{"formula": "double perovskite ScCa2SbO6", "case": "(11-1) surface", "xc": "DFT-r2SCAN", "surface energy per unit area [J m⁻²]": 1.42}
{"formula": "HgXe7I8F56", "sg": "C2/m", "case": "(130) surface", "xc": "r²SCAN+rVV10", "surface energy per unit area [J m⁻²]": 0.17}
{"formula": "NbTaCu6S8", "sg": "P-4m2", "case": "(111) surface", "xc": "DFT-r2SCAN", "surface energy per unit area [J m⁻²]": 0.65}
{"formula": "Ga2Zr5C3", "sg": "R-3m", "case": "(01-12) surface", "xc": "DFT-PBEsol", "surface energy per unit area [J m⁻²]": 1.90}
{"formula": "RuCoNb", "sg": "Imma", "case": "(103) surface", "xc": "DFT-r2SCAN", "surface energy per unit area [J m⁻²]": 2.53}
{"formula": "BaB4S7", "sg": "Pmn2_1", "case": "(101) surface", "xc": "DFT-r2SCAN", "remark": "may be polar", "surface energy per unit area [J m⁻²]": 0.53}
{"formula": "MnV2O5", "sg": "Cmcm", "case": "(110) surface", "xc": "r²SCAN+U", "surface energy per unit area [J m⁻²]": 0.91}
{"formula": "ZrW2O8", "sg": "C2/c", "case": "(111) surface", "xc": "DFT-r2SCAN", "surface energy per unit area [J m⁻²]": 0.80}
{"formula": "Zn3CdGe4N8", "sg": "P1", "case": "(120) surface", "xc": "r²SCAN+rVV10", "surface energy per unit area [J m⁻²]": 2.00}
{"formula": "lithium rubidium molybdate", "sg": "Cc", "case": "(101) surface", "xc": "r²SCAN+rVV10", "surface energy per unit area [J m⁻²]": 0.46}
{"formula": "VFe4Co", "sg": "P4/mmm", "case": "(210) surface", "xc": "DFT-r2SCAN", "surface energy per unit area [J m⁻²]": 2.80}
{"formula": "BiAgPd2", "sg": "Fm-3m", "case": "(111) surface", "xc": "DFT-r2SCAN", "surface energy per unit area [J m⁻²]": 0.97}